Calculated properties

With PBEsol with a finer k-mesh on r2SCAN+rVV10 geometries, we obtain for (001)-oriented polar orthorhombic Hf0.5Zr0.5O2 (space group Pca2_1) between short-circuited tantalum-terminated TaN(111) electrodes (film: 8 cation layers of ordered alloy, electrodes: rock-salt TaN strained to film, model: abrupt and single-domain, P reference: cubic fluorite, top interface: 1/2 F added per outermost cation, P direction: toward top) (remark: the same calculation in HSE06 missed its lab check; an electrode reconstructed) an n-type SBH (polarization away from the interface) of 0.81 eV, an electron Schottky barrier height with polarization pointing toward the interface of 0.71 eV, an E_F − E_V at the interface that the polarisation points away from of 3.24 eV and a Φ_p (P pointing toward the interface) of 3.35 eV.
With r2SCAN, we obtain for an In atom (neighbours O at 2.09, 2.09, 2.11, 2.15 and 2.29 Å; nearest metal Zn at 3.10 Å; 4.93 Å from the defect) at an O vacancy holding one H (charge 0; as H on metal; the missing O was bonded to 3 In; nearest metals In at 2.0 Å, In at 2.2 Å, In at 2.3 Å, Zn at 3.1 Å and In at 3.1 Å) in InGaZnO4 in the amorphous state (remark: not checked against measurements; a learned potential made the glass; the structure isn't a minimum in HSE06; it may ionize in a larger cell; this method's Ga and In couplings were 30 to 70% too small in two measured radicals; the isotropic part lacks core polarization; this form is never the stable one in HSE06) a ¹¹⁵In isotropic hyperfine coupling constant of 100 MHz, a ¹¹⁵In HFCC (smallest-magnitude principal component) of 99.0 MHz, a principal value of A(¹¹⁵In) with the second-largest magnitude of 99.0 MHz and a principal value of A(¹¹⁵In) with the largest magnitude of 102 MHz.
Calculations on *RuF5 → *RuF4 + *F on Ru(0001) predosed with aluminum to 13.8 atoms nm⁻² (supercell area of 1.02 nm²) with harmonic transition-state theory on optB88-vdW//rev-vdW-DF2 (remark: the same calculation in rev-vdW-DF2 missed its lab check on clean surfaces' barriers; an adsorbed state may be short-lived; it may split as it lands; may be too fast, as any rise to the separated fragments isn't counted; further bonds break past the saddle) yield a log10(k_f/s⁻¹) at 200 °C of 12.8, a log10(k_f/s⁻¹) at 300 °C of 12.9 and a log10(k_f/s⁻¹) at 400 °C of 13.0.
Calculations on gaseous Ge(OH)(iPr-amd)⁺ (doublet, cation of: (N,N'-diisopropylacetamidinato)(hydroxo)germanium) with ωB97X-D3(BJ) yield a Hirshfeld partial charge on germanium of 0.59 e, a Hirshfeld charge of the hydroxo ligand of -0.08 e, a q_Hirshfeld(N,N'-diisopropylacetamidinato) of 0.49 e, a Hirshfeld spin population ρ_spin(Ge) of 0.64, a Hirshfeld spin on the coordinated OH group of 0.15 and a Hirshfeld spin population on the N,N'-diisopropylacetamidinato ligand of 0.21.
Calculations on the band of the up-and-down vibration of H bonded to three Mo (mixed with the in-plane vibration of H bonded to three Mo; one mode per cell) at the reacting site before the step OMe* + H* → MeOH (earlier: MeOH dissociates at a bond to H) on pristine Mo(110) (1.1 nm² surface cell) with r2SCAN+rVV10 (remark: such values missed their lab check in r2SCAN+rVV10) yield a harmonic vibrational frequency of 1150 cm-1 and a harmonic wavenumber with deuterium substituted for hydrogen of 814 cm-1.
With ωB97M-V on a saddle from the learned potential OrbMol-v2, we obtain for the gas-phase protolysis MoH2Cl3 + H2 → MoH3Cl2 + HCl (remark: not checked against measurements; DFT didn't confirm this saddle) an electronic energy of the doublet transition state relative to the separated reactants of 103.1 kJ mol⁻¹.
Calculations on H diffusion along the Σ5 (210)[001] symmetric tilt grain boundary in bcc Nb with RPBE (remark: the same calculation in r2SCAN missed its lab check) yield a segregation energy relative to the most stable site in bulk Nb (negative = favourable) of -0.05 eV.
Calculations on the reaction Al* + 3 F* + HCOOH(g) → Al vacancy + AlF2(HCOO)(g) + HF(g) at a top Al atom (originally bonded to 5 F) on (11-20) facet of α-AlF3 (1.39 nm² supercell) with HSE06-D3(BJ)//r2SCAN+rVV10 (remark: r2SCAN+rVV10 missed its lab check on which materials etch) yield an overall energy of reaction per atom etched of 3.56 eV.
With r2SCAN, we obtain for an In atom (with a share of the trapped electrons; neighbours O at 2.11, 2.13 and 2.25 Å; nearest metal In at 2.80 Å; 1.73 Å from the defect) at an O vacancy (charge 0; the missing O was bonded to 3 In; nearest metals In at 1.7 Å, In at 2.3 Å, In at 2.5 Å, In at 3.0 Å and In at 3.2 Å) in amorphous ternary oxide containing indium and zinc in a mole ratio of 2 to 1 (remark: a learned potential made the glass; the structure isn't a minimum in HSE06) a defect-induced increase in the s-electron population of the atom's sphere of 0.17.
With r2SCAN with a full core hole, we obtain for an O atom (of a hydroxyl; neighbours In at 2.14 Å (which has 5 O), In at 2.17 Å (6 O); H at 0.966 Å; 0.97 Å from the defect) at interstitial H (charge +1; as a hydroxyl; nearest metals In at 2.8 Å, Zn at 2.8 Å, In at 2.9 Å, Ga at 3.4 Å and In at 3.7 Å) in amorphous In-Ga-Zn oxide (In:Ga:Zn = 10:1:1) (1 eV broadening, energy scale calibrated to ZnO's measured peak) (remark: such values missed their lab check; a learned potential made the glass; includes a lasting rearrangement of the glass) an O K-edge absorption threshold (taken at a cross-section of 0.25 Mb) of 533.09 eV, a centre of gravity of the oxygen K-edge X-ray absorption spectrum over 528–548 eV of 539.08 eV, an energy of the 1st of 4 peaks in the oxygen K-edge X-ray absorption spectrum of 534.7 eV, an O K-edge absorption peak energy (2nd of 4 peaks) of 536.8 eV, an oxygen K-edge NEXAFS peak position (3rd peak out of 4) of 538.9 eV and a X-ray absorption peak energy E_p (O K edge, 4th of 4 peaks) of 544.0 eV.
With rev-vdW-DF2, we obtain for an ordered monolayer of the alcohol C18H38O (R-OH → RO* + ½ H2, R = octadecyl) on bare Ir(111) (3.93 molecules per nm², 1 per cell) (remark: not checked against measurements; a thicker slab probably binds a little more strongly) a per-molecule reaction energy ΔE_r (from the uncoated surface and gaseous reactant, ΔE_r < 0 favorable) of -1.55 eV and an energy change per unit area on reaction of the gas with the uncoated surface (negative if energy is released) of -6.1 eV/nm².
With LAK on r2SCAN geometries, we obtain for a Ga atom (bonded to 4 O; 3.46 Å from the defect) at interstitial H (charge -1; as a hydroxyl; nearest metals Zn at 2.3 Å, Zn at 2.3 Å, Zn at 2.5 Å, Zn at 2.6 Å and Zn at 2.8 Å) in amorphous mixed oxide of indium, gallium and zinc in the atomic proportions 2:1:3 (remark: such values missed their lab check; a learned potential made the glass; metals trap two of the electrons, and in HSE06 such forms are almost never as stable as charge +1; includes a lasting rearrangement of the glass) a ⁷¹Ga quadrupole coupling C_Q (eQV_zz/h) of 7.4 MHz.
With rev-vdW-DF2, we obtain for an ordered monolayer of the carboxylic acid C9H18O2 (R-COOH → RCOO* + ½ H2, R = octyl) on clean nickel (111) surface (surface density 3.85 molecules per nm², 1 in each cell) (remark: not checked against measurements; uncertain by about 0.2 μB) a change in spin moment of the ferromagnetic slab upon adsorption of 0.1 μB per molecule.
Calculations on the 11 O atoms (those within 4 Å of the defect) at interstitial H (charge -1; as H on metal; nearest metals Zn at 1.6 Å, Zn at 1.7 Å, Zn at 2.0 Å, Zn at 2.6 Å and Zn at 3.4 Å) in amorphous ternary oxide containing indium and zinc in a mole ratio of 1 to 3 with r2SCAN (remark: not checked against measurements; a learned potential made the glass; usually not the lowest form at this charge; without the cell's charged background, about 0.2 eV higher per unit of positive charge) yield a mean initial-state chemical shift in O 1s binding energy with respect to the same sites in the defect-free host of -0.10 eV.
With PBE0-D3(BJ)/SMD//B3LYP-D4, we obtain for the aqueous cleavage of the Si-O bond of Si(OH)3-OSO2OH (a cluster model of SiO2 in sulfuric acid) by H3PO4 with H3O⁺ (3 further explicit waters, etchant at 1 mol/L, its parts already together, associative path) (remark: this method missed its lab check) a Gibbs energy ΔG of the post-reactive complex relative to the reactants at infinite separation (25 °C) of -20.6 kJ mol⁻¹.
Calculations on the gas-phase dissociative ionization e⁻ + MnCp(CO)(OH2) → MnCp(CO)⁺ + H2O + 2 e⁻ with r2SCAN-D4//ωB97X-D3(BJ) (remark: not checked against measurements; a ground state's spin is unsure) yield a minimum energy thermochemically required for the reaction at 0 K of 6.66 eV.